First-principles data

TaMoAsP (Imm2), uniaxial strain ∥ [100]: +1.5% by DFT-PBEsol -> theoretical VBM–CBM gap 0.00 eV
Mg2Hg4Se5S (P1) by DFT-HSE06 -> theoretical VBM–CBM gap 0.90 eV
PbAu2SiSe4 (I222), cell parameters taken from BaAu2SiSe4 by DFT-HSE06 -> theoretical VBM–CBM gap 1.24 eV
La2Pd2Tl (P4/mbm) by DFT-r2SCAN -> theoretical VBM–CBM gap 0.00 eV
PbGe2SSe2 (P3m1) by optB88-vdW -> theoretical VBM–CBM gap 0.63 eV
ordered Zr0.25Ti0.75O2 (Pm), uniaxial strain ∥ [010]: +2.4% by DFT-PBEsol -> theoretical VBM–CBM gap 2.53 eV
GaAlBSb3 (Cm), P1 atomic arrangement with 57% mixed pairs by evGW0@r2SCAN -> theoretical VBM–CBM gap 0.87 eV
Ca2NiAu3Ga4 (P-4m2), +1.2% biaxial strain in the (100) plane by DFT-HSE06 -> theoretical VBM–CBM gap 0.00 eV